First-principles data

## Ga<sub>2</sub>ScZn<sub>4</sub>Zr (No. 187)
mBEEF results
calculated band gap: 0.00 eV

## Mn2FeSi (F-43m), on the lattice of Mn2FeGe
DFT (LDA) results
remark: doubtful
density of states within about 0.2 eV of the Fermi level: 0.511 states/eV per atom
mean Fermi velocity: 1.539 10⁵ m/s
spin polarisation near the Fermi level: 81.29 %
largest spin moment on one atom: 2.678 μB

## Cl<sub>3</sub>Te (No. 8)
r2SCAN+D3(BJ) results
volume: 30.0 Å³ per atom

## Ga<sub>2</sub>Ir<sub>2</sub>MgZn (No. 164)
BEEF-vdW results
volume: 15.1 Å³ per atom

## orthorhombic B19 NiTi
HISS results
density of states within about 0.2 eV of the Fermi level: 0.387 states/eV per atom
mean Fermi velocity: 4.776 10⁵ m/s

## Si<sub>4</sub>TiZr<sub>3</sub> (No. 6)
PBEsol+DMFT results
largest lasting moment of a d shell in the paramagnet: 0.080 μB
largest instantaneous moment of a d shell: 1.623 μB
mass enhancement of the quasiparticles: 1.052

## Nb4Mo (I4/m), +1% biaxial strain in the (001) plane
OFR2 results
volume: 17.3 Å³ per atom

## BaFScSi (No. 129), (100) in-plane biaxial strain of +1.5%, no out-of-plane cell relaxation
GW (G₀W₀@r2SCAN) results
calculated smallest direct gap: 1.718 eV

## KLiSnS2 (C2/m)
PET-MAD-S 1.6+D3(BJ) (machine-learned potential) results
formation energy: -1.17 eV per atom

## Al<sub>2</sub>Po<sub>4</sub>Sr (No. 97)
PET-MAD-S 1.6 (machine-learned potential) results
elastic constant C44: 17.57 GPa
Poisson's ratio (Hill average): 0.265
longitudinal speed of sound in a polycrystal: 2.581 km/s
transverse speed of sound in a polycrystal: 1.459 km/s
elastic Debye temperature: 145.9 K

## Au2CuSn (R3m), -1.5% biaxial strain in the (10-10) plane
SevenNet-0 (machine-learned potential) results
volume: 19.6 Å³ per atom

## FePd<sub>7</sub> (No. 225)
PBEsol+DMFT results
largest lasting moment of a d shell in the paramagnet: 3.183 μB
largest instantaneous moment of a d shell: 3.269 μB

## Zr3MnO (Pm-3m)
hybrid DFT (HSE06) results
bulk modulus: 137 GPa

## CuGa<sub>2</sub>Pt<sub>2</sub> (No. 164)
PET-OMat-S (machine-learned potential) results
lowest optical phonon at the zone centre (negative if imaginary): 78.18 cm⁻¹

## AsBiIrLiO<sub>6</sub> (No. 146)
DFT (PBEsol) results
volume: 12.2 Å³ per atom

## AgAuNa<sub>6</sub>O<sub>2</sub> (No. 187)
DFT (PBEsol) results
lowest optical phonon at the zone centre (negative if imaginary): -34.88 cm⁻¹

## CoNb<sub>2</sub>Ni<sub>3</sub>Si<sub>4</sub> (No. 21)
rMS-RPBEl results
density of states within about 0.4 eV of the Fermi level: 0.494 states/eV per atom
spin polarisation near the Fermi level: 0.78 %
largest spin moment on one atom: 0.733 μB
energy of mixing from NbNi2Si2 and NbCo2Si2 in the I4/mmm structure: 3.486 meV/atom

## GePb (No. 8)
v2-sregTM results
calculated band gap: 0.00 eV

## InN<sub>4</sub>ScY<sub>2</sub> (No. 47)
DFT (r2SCAN) results
calculated smallest direct gap: 1.125 eV

## Pd2Ni3In3 (P-62m)
PET-OMat-S (machine-learned potential) results
remark: without LO-TO splitting
highest zone-center phonon: 230 cm⁻¹

## Ge<sub>2</sub>MgRu<sub>2</sub> (No. 139)
DFT (PBEsol) results
bulk modulus: 140 GPa

## BaMo2O4 (Imma)
BEEF-vdW results
volume: 14.8 Å³ per atom

## Pt<sub>3</sub>Si<sub>3</sub>Ti<sub>2</sub>Zr (No. 156), -2% isotropic strain within the (0001) plane
DFT (r2SCAN) results
lowest optical phonon at the zone centre (negative if imaginary): 78.08 cm⁻¹
mean electronic relative permittivity: 15.97
long-wavelength refractive index (mean over directions): 3.996

## InN<sub>4</sub>Sc<sub>2</sub>Y (No. 47), +1.5% isotropic strain within the (010) plane
hybrid DFT (HSE06) results
calculated band gap: 1.75 eV